DFT results

MoNi2S5 in P3m1
functional: r2SCAN+rVV10
remark: the magnetic order is undecided
net magnetic moment μ: 0.0 μB per atom

Fe3O4 in R-3
functional: DFT-HSE06
net magnetic moment μ: 0.0 μB per atom
experiment: Fe3O4 (inverse spinel, Fd-3m): saturation moment per atom = 0.57 μB

C16H2O6N16Se18S2 in P-1
functional: r2SCAN+D4
net magnetic moment μ: 0.0 μB per atom

NbO6RbSnSr in F-43m
functional: DFT-r2SCAN
net magnetic moment μ: 0.0 μB per atom

B11PSi2 in Cmc2_1
functional: DFT-r2SCAN
net magnetic moment μ: 0.0 μB per atom

B6PtZr4 in Cmmm
functional: DFT-r2SCAN
net magnetic moment μ: 0.0 μB per atom

Na2MnN2 in Ibam
functional: DFT-PBEsol
net magnetic moment μ: 0.0 μB per atom

Co3Ni in Fm-3m
functional: DFT-r2SCAN
net magnetic moment μ: 1.6 μB per atom

F4Fe3GaO4 in Pmc2_1
functional: r2SCAN+U
net magnetic moment μ: 0.0 μB per atom

ordered Sc0.5Ga0.5N in P3m1
functional: DFT-r2SCAN
net magnetic moment μ: 0.0 μB per atom

RuIr2O7 in P42/mnm
functional: r2SCAN+rVV10
remark: the magnetic order is undecided
net magnetic moment μ: 0.1 μB per atom

LaNiB in Cmce
functional: DFT-r2SCAN
net magnetic moment μ: 0.0 μB per atom

AuNbSbTe4 in Cmc21
functional: r2SCAN+rVV10
net magnetic moment μ: 0.0 μB per atom

GeSb2Se5 in P-1
functional: HSE06+D3
net magnetic moment μ: 0.0 μB per atom

Mg2N4SiSr2 in P-1
functional: DFT-r2SCAN
net magnetic moment μ: 0.0 μB per atom

Ba4CaGe in P4/nmm
functional: DFT-r2SCAN
net magnetic moment μ: 0.0 μB per atom

AuNSSi in P2_1/c
functional: r2SCAN+rVV10
net magnetic moment μ: 0.0 μB per atom

Cu2GaGe in P3m1
functional: DFT-r2SCAN
net magnetic moment μ: 0.0 μB per atom

hexagonal B2Re
functional: DFT-r2SCAN
net magnetic moment μ: 0.0 μB per atom

Fe8Ge in R-3
functional: r2SCAN+rVV10
net magnetic moment μ: 2.3 μB per atom

Cu3FeGaRh3O9 in P3m1
functional: r2SCAN+U
remark: the magnetic order is undecided
net magnetic moment μ: 0.0 μB per atom

AgCuF6K2 in P2_1/c
functional: r2SCAN+U+rVV10
net magnetic moment μ: 0.0 μB per atom

Nb2Se5 in Pm
functional: r2SCAN+rVV10
remark: the magnetic order is undecided
net magnetic moment μ: 0.1 μB per atom

NiSe4 in I4/mmm
functional: r2SCAN+rVV10
net magnetic moment μ: 0.0 μB per atom